DFT results

Crystal & System & Theory & Remark & Result \\
\hline
reaction Ta(HN(CH3)2)(N(CH3)2)4N* → Ta(N(CH3)2)4N* + HN(CH3)2* on N-terminated ε-TaN(10-11) & - & RPBE//rev-vdW-DF2 & this method puts whole depositions too far uphill & reaction energy (each species adsorbed separately) -2.53 eV \\
amorphous TiO$_2$ surface with an OH density of 4.1 nm⁻² & reaction TiCl4 → TiCl3* + Cl*, 1.46 nm² cell & ωB97M-V//r²SCAN+rVV10 & not checked against measurements; one patch of a glass that a learned potential made & reaction energy (from the separated reactants to the adsorbed products) -1.19 eV \\
the reaction Mo((CH3)3CNH2)((CH3)3CN)N* → Mo((CH3)3CN)N* + (CH3)3CNH2* on Mo/N-terminated β-Mo2N(001) & - & RPBE//rev-vdW-DF2 & this method puts whole depositions too far uphill; the program warned about an electronic state & reaction energy (each species adsorbed separately) 0.16 eV \\
amorphous SiO2 with 4.1 OH per nm² & reaction O-[C6H15Si]* + HfCp(NMe2)3 → O-Hf(C5H5)(NMe2)2* + [C6H15Si]NMe2 (HfCp(NMe2)3 = (cyclopentadienyl)tris(dimethylamido)hafnium) at a full inhibitor layer of butyl(dimethylamino)dimethylsilane (bound by SiMe2(nBu)(NMe2) + H* → SiC6H15* + C2H7N; 2.1 per nm²), 1.45 nm² cell & r²SCAN+rVV10 & not checked against measurements; one patch of a glass that a learned potential made; the separated products may be too high; the slab has a lower form & reaction energy (from the separated reactants to the separated products) 0.02 eV \\
the reaction MoO2(C2H5)Br* + H* → MoO2Br* + C2H6* on Mo(110) & - & rev-vdW-DF2 & this method puts whole depositions too far uphill & reaction energy (each species adsorbed separately) 0.53 eV \\
the reaction H2* + Cl* → HCl* + H* on Cu(111) & - & optB88-vdW//rev-vdW-DF2 & not checked against measurements & reaction energy (each species adsorbed separately) 0.81 eV \\
hydroxylated m-ZrO$_2$(-111) with 4.5 bridging OH/nm² & reaction O-H* + MoO2Cl2 → O-MoO2Cl* + HCl at a full inhibitor layer of trimethoxy(propyl)silane (bound by Si(nPr)(OMe)3 + H* → SiC5H13O2* + CH4O; 2.3 per nm²), less one molecule per cell,, 1.33 nm² cell & HSE06-D3(BJ)//r²SCAN+rVV10 & not checked against measurements & reaction energy (from the separated reactants to the adsorbed products) -2.50 eV; reaction energy (from the separated reactants to the separated products) -2.01 eV \\
amorphous HfO$_2$ surface with an OH density of 6.7 nm⁻² & reaction Ru(tmm)(CO)3 → Ru(tmm)(CO)2* + CO (Ru(tmm)(CO)3 = tricarbonyl(trimethylenemethane)ruthenium), 1.19 nm² cell & HSE06-D3(BJ)//r²SCAN+rVV10 & not checked against measurements; one patch of a glass that a learned potential made & reaction energy (from the separated reactants to the adsorbed products) 0.21 eV; reaction energy (from the separated reactants to the separated products) 0.52 eV; desorption energy of the gaseous product 0.31 eV \\
breakdown of CH$_2$C(O)O already adsorbed on ruthenium (0001) into CH$_2$* and CO$_2$* & - & rev-vdW-DF2 & not checked against measurements & reaction energy (each species adsorbed separately) 0.28 eV \\
surface reaction SiCl$_2$OC(CH$_3$)(CHC(CH$_3$)(O))(ads) → acac(ads) + SiCl$_2$(ads) on MnP-type RhSi(011) with Si termination (lattice parameters b < a < c) & acac: acetylacetonate & rev-vdW-DF2 & not checked against measurements & reaction energy (each species adsorbed separately) 0.34 eV \\
AlN(0001) with three NH$_2$ and one NH$_3$ per four surface Al atoms & reaction NH2* + BuPO3H2 → O2P(OH)Bu* + NH3 (BuPO3H2 = butylphosphonic acid), 1.00 nm² cell & HSE06-D3(BJ)//r²SCAN+rVV10 & not checked against measurements; the polar slab has an unscreened field & reaction energy (from the separated reactants to the separated products) -1.21 eV \\
amorphous Si3N4 with 4.3 NH2 and 4.3 NH per nm² & reaction NH2* + pyrrole → NC4H4* + NH3, 1.16 nm² cell & ωB97M-V//r²SCAN+rVV10 with a CCSD(T) cluster correction & not checked against measurements; its edge-sharing tetrahedra may be unusually reactive; one patch of a glass that a learned potential made; the slab has a lower form & reaction energy (from the separated reactants to the adsorbed products) -0.66 eV; reaction energy (from the separated reactants to the separated products) -0.45 eV; desorption energy of the gaseous product 0.21 eV \\